Calculated properties

monoclinic BeSi4O9 (C2, #5) was studied in r²SCAN, where its theoretical electronic band gap equals 6.5 eV.